Calculated properties

## Sr4Pd4Au4As4BiSb3 in I4mm, No. 107
r2SCAN+SOC results
remark: doubtful: it includes the strain energy of another functional's geometry
alloy formation enthalpy from the P4/nmm parent compounds SrPdAuAsSb and SrPdAuAsBi: -3.572 meV atom⁻¹